Simulation summary

1. Si, nearest-neighbor Feᵢ–Zn_Si pair, charge 0, spin 2, about Cs symmetry, nucleus: Si with 4 Si at 2.34 to 2.41 Å and 1 Fe at 2.48 Å, 2.48 Å from the atom with the most spin, mean of 2 alike: r²SCAN on HSE06 geometries (remark: the isotropic part lacks core polarization) isotropic ²⁹Si hyperfine coupling a 0.88 MHz, axial ²⁹Si hyperfine coupling b (A∥ = a + 2b) 1.16 MHz
2. low quartz (SiO₂), nearest-neighbor V_Si–V_O pair, charge -1, spin 1/2, about C1 symmetry, nucleus: Si with 4 O at 1.60 to 1.65 Å, 3.74 Å from the atom with the most spin: HSE06 (remark: the isotropic part lacks core polarization) isotropic ²⁹Si hyperfine coupling a 9.78 MHz, axial ²⁹Si hyperfine coupling b (A∥ = a + 2b) -3.28 MHz
3. 4H-SiC, nearest-neighbor V_C–Si_C pair, 4H polytype, charge -1, spin 1/2, on the quasi-cubic site of C and the quasi-cubic site of C, about C1 symmetry, nucleus: Si with 4 C at 1.87 to 1.89 Å, 3.17 Å from the atom with the most spin: r²SCAN on HSE06 geometries (remark: the isotropic part lacks core polarization) isotropic ²⁹Si hyperfine coupling a -18.1 MHz, axial ²⁹Si hyperfine coupling b (A∥ = a + 2b) -0.41 MHz
4. β-Si₃N₄, nearest-neighbor V_N–Ti_Si pair, charge -2, spin 1/2, on the N site with 3 Si at a mean 1.74 Å, about Cs symmetry, nucleus: Si with 4 N at 1.68 to 1.75 Å, 3.29 Å from the atom with the most spin: DD-PBE0 on HSE06 geometries (remark: the isotropic part lacks core polarization) isotropic ²⁹Si hyperfine coupling a -26.1 MHz, axial ²⁹Si hyperfine coupling b (A∥ = a + 2b) -1.58 MHz